At the DD-PBE0 on HSE06 geometries level, a sulfur–sulfur defect pair (S_O–S_O) in monoclinic hafnium oxide [P2_1/c, no. 14] (charge +1, spin 1/2, on the O site with 3 Hf at a mean 2.08 Å and the O site with 3 Hf at a mean 2.08 Å, about C1 symmetry, nucleus: S with 4 Hf at 2.40 to 3.08 Å and 1 S at 2.54 Å, part of the defect, 2.54 Å from the atom with the most spin) (remark: this charge is never the stable one) shows a quadrupole coupling constant (QCC) eQV_zz/h for sulfur-33 of -18.2 MHz and a spin density integrated over the atom's Voronoi cell of 0.290 electrons.

According to PBEsol on HSE06 geometries, Fe on Ga's site next to Mg on Ga's site in β-Ga2O3 [C2/m] (charge 0, spin 2, on the Ga site with 6 O at a mean 2.00 Å and the Ga site with 6 O at a mean 2.00 Å, about C1 symmetry) has a spin population summed over all Fe atoms of 3.19 electrons, a spin population summed over all Ga atoms of 0.06 electrons, a spin population summed over all Mg atoms of 0.01 electrons and a spin population summed over all O atoms of 0.74 electrons.

According to LAK on r²SCAN geometries, an O atom (bonded to 2 In, 1 Ga and 1 Zn; 2.75 Å from the defect) at an O vacancy holding one H (charge +1; as H on metal; the missing O was bonded to 1 In and 2 Zn; nearest metals Zn at 1.9 Å, In at 1.9 Å, Zn at 1.9 Å, Ga at 3.5 Å and Ga at 3.7 Å) in amorphous 1:2:1 indium-gallium-zinc oxide (remark: such values missed their lab check; a learned potential made the glass; includes a lasting rearrangement of the glass) has a ¹⁷O quadrupolar coupling constant C_Q of -1.68 MHz.

According to r²SCAN + T-matrix and Boltzmann transport, the tantalum interstitial in 4H-silicon carbide [P6_3mc, no. 186] (4H host, orientation-averaged, 1×10²⁰ defects per cm³ in charge state +3, scattering by free electrons and holes omitted) (remark: this method missed its lab check on dopants that give free carriers; the defect's scattering is probably a little low) has a lattice thermal conductivity κ_L at room temperature with the defect modeled as a massless force-constant perturbation of 207 W/(m K).

According to LAK on r²SCAN geometries, a Zn atom (neighbours O at 1.87, 2.00 and 2.01 Å; nearest metal In at 2.86 Å; 2.04 Å from the defect) at an O vacancy with one H 3.3 Å away (charge 0; as H on metal; the missing O was bonded to 4 Zn; the metals nearest to the vacant site are In at 1.8 Å, Zn at 2.0 Å, Zn at 2.1 Å, In at 2.5 Å and Zn at 3.4 Å) in amorphous indium-zinc oxide (1:5 In:Zn) (remark: not checked against measurements; a learned potential made the glass; it may ionize in a larger cell; the isotropic part lacks core polarization; this form is never the stable one in HSE06) has an isotropic ⁶⁷Zn hyperfine coupling constant of 207 MHz, a ⁶⁷Zn hyperfine coupling A_xx (smallest-magnitude principal value) of 197 MHz, a principal ⁶⁷Zn HFCC (middle in magnitude) of 198 MHz and a largest-magnitude principal value of the ⁶⁷Zn hyperfine tensor of 227 MHz.

According to r²SCAN ΔSCF, a copper–gallium defect pair (Cu_Ga–Ga_As) in cubic gallium arsenide (charge -2, atom: Ga with 3 Ga at 2.40 Å and 1 Cu at 2.66 Å, part of the defect) (remark: such values missed their lab check, which had only other elements; one k-point can split like atoms by about 0.3 eV) has a Ga 2p core-level binding energy shift from the defect-free crystal of -1.45 eV, an initial-state term of ΔE_B(Ga 2p) (defective minus perfect crystal) of -1.16 eV and a screening contribution to the Ga 2p binding-energy shift with respect to the pristine crystal of -0.29 eV.

At the r²SCAN+rVV10 level, the reaction O-H* + TiBr4 → O-TiBr3* + HBr (first ligand exchange) on hydroxylated α-Al2O3(0001), with 15.3 bridging OH per nm² (1.37 nm² cell) shows a final length of the Ti-O bond formed in the reaction of 1.82 Å.

At the rev-vdW-DF2 level, an ordered monolayer of the phosphonic acid C11H25O4P (R-PO(OH)2 → RPO3H* + ½ H2, R = 11-hydroxyundecyl) on bare (100)-oriented TiN surface (molecular coverage 3.74 nm⁻², 1 per periodic cell) shows a number of tail bonds in the gauche conformation of 0 per cell, an average number of bonds between adsorbate and surface, N_b of 2 per molecule and a mean bond length between adsorbate O and surface Ti of 2.07 Å.

According to HSE, a gallium–nitrogen defect pair (Ga_Mg–N_O) in rock-salt magnesium oxide (charge +1, spin 1/2, about C2v symmetry, nucleus: Ga with 1 N at 1.99 Å and 5 O at 2.02 to 2.06 Å, part of the defect, 1.99 Å from the atom with the most spin) (remark: the isotropic part lacks core polarization) has a ⁶⁹Ga A-tensor eigenvalue of least magnitude of -105 MHz, a ⁶⁹Ga A-tensor eigenvalue of intermediate magnitude of -108 MHz and a ⁶⁹Ga A-tensor eigenvalue of largest magnitude of -109 MHz.

According to GGA-PBEsol, rocksalt-structured AlN with 4.17% of its cation sites taken by In and 4.17% by Gd (unstressed, disorder represented by a single Al44In2Gd2N48 quasirandom cell) (remark: the same calculation in r2SCAN+rVV10 missed its lab check) has a relative energy (wurtzite phase = 0) of 293.0 meV per formula unit.

At the harmonic transition-state theory on optB88-vdW//rev-vdW-DF2 level, the reaction CH2CHCH2* → CH2CHCH* + H* on Ni-terminated δ-Ni2Si(100) (axes b < a < c) precovered with 11.5 Si per nm² (simulation cell of 1.05 nm² in the surface plane) (remark: the same calculation in rev-vdW-DF2 missed its lab check on clean surfaces' barriers; the surface itself rearranges; the layer rearranges into a higher form than its reference, and a lower one may exist; the barrier may be too high, as the path starts above the reactants' lowest state) shows a log10 of the reverse rate coefficient in s⁻¹ per surface site at 300 °C, for unit coverages of the reacting species of 2.0.

According to r²SCAN, a carbon–carbon defect pair (C_N–C_N) in disilicon dinitride oxide (Si2N2O) [Cmc2_1, no. 36] (charge state +2) has a ⟨q_Bader⟩ over 2 N atoms at 3.7 Å from the defect centre of -2.29 e, a Q_N (Bader, single atom at r = 4.0 Å from the defect centre) of -2.30 e, a Q_Si (Bader, single atom at r = 4.2 Å from the defect centre) of 3.07 e, a Q_O (Bader, single atom at r = 4.3 Å from the defect centre) of -1.62 e, a Q_Si (Bader, single atom at r = 5.5 Å from the defect centre) of 3.11 e and a Q_N (Bader, single atom at r = 6.1 Å from the defect centre) of -2.31 e.